DFT-LDA gives Al1 As2 B1 (space group P4̄m2) a calculated E_gap of 0.68 eV.

PBEsol+DMFT gives rock-salt NbC (space group Fm3̄m) (+2.25% [111] uniaxial strain) a max. long-lived d moment (PM state) of 0.024 μB, a maximum short-time (τ = 0) d-shell moment of 1.653 μB and an effective mass enhancement of 1.054.

mBEEF predicts that Cr2SiMoC4 (space group P3m1) has a ΔH_f of 0.35 eV per atom.

optPBE-vdW gives Nb1 Ru4 Ti2 W1 (space group P4/mmm) a mean atomic volume of 15.2 Å³ per atom.

DFT-LDA predicts that ordered In₀.₇₅Al₀.₂₅As₀.₇₅Sb₀.₂₅ (space group Pm) has a G_H of 28.16 GPa, a Hill Young's modulus E_H of 72.71 GPa, a Poisson's ratio (Hill) of 0.291, a calculated Vickers hardness (empirical relation) of 4.252 GPa, an isotropic aggregate V_P of 4.215 km s⁻¹ and a polycrystalline transverse sound velocity of 2.288 km s⁻¹.

DFT (PBEsol) predicts that Ca2 Ir3 Si1 (space group R3̄m) has a C33 of 251.7 GPa, a C44 of 47.13 GPa, a direction-averaged ω_p of 3.752 eV, an in-plane Drude plasma frequency of 3.470 eV, an ω_p ∥ c of 4.260 eV and a (ρλ)_avg over directions of 14.80 10⁻¹⁶ Ω m².

MS-PBEl predicts that NbSi5C6 (space group P3m1) has a ΔH_f of -0.11 eV per atom.

HLE17 gives C3 Ge2 Pb1 Si4 (space group Cm) a DOS within ~0.2 eV of E_F of 0.048 states/eV per atom.

r2SCAN meta-GGA gives Hg1 O1 (space group P6₃mc) (at the lattice parameters of CdO) a DOS within ~0.2 eV of E_F of 0.073 states/eV per atom.

PBEsol+D3 predicts that Cs2 Se1 (space group Fdd2) has a mean atomic volume of 45.0 Å³ per atom.

r2SCAN meta-GGA gives Ca7 La1 Zn2 (space group Amm2) an average distance from La to its 12 nearest neighbors of 3.908 Å.

PET-OMAD-S (machine-learned potential) predicts that C1 Si5 (space group P6̄m2) has a lowest q = 0 optical phonon frequency ν_opt (minus sign if imaginary) of 64.27 1/cm.

r2SCAN meta-GGA predicts that Fe4CoSn (space group P4/mmm) has a mean atomic volume of 13.2 Å³ per atom.

DFT (PBEsol) predicts that ordered Ga₀.₂₅Al₀.₇₅N (space group Amm2) has a mean atomic volume of 10.7 Å³ per atom.

HSE06 hybrid DFT predicts that Y2Co2Cu (space group Immm) (remark: doubtful: the cell isn't fully relaxed) has a ΔH_f of -0.09 eV per atom.

TASK predicts that Cd1 Ge1 Se4 Zn1 (space group I4̄) has a conduction-band effective mass of 0.24 m₀.